r2SCAN+rVV10 run on orthorhombic antipolar polymorph of Hf0.5Zr0.5O2 with Pbca symmetry, ε_xx = ε_yy = -1% referred to the polar phase's (101) plane, this phase's own lowest-energy orientation, one SQS realization, Hf16Zr16O64 finished: effective coordination number of Hf = 6.9, mean bond length of Hf = 2.131 Å, effective coordination number of Zr = 6.8, mean bond length of Zr = 2.143 Å, effective coordination number of O = 3.5, mean bond length of O = 2.135 Å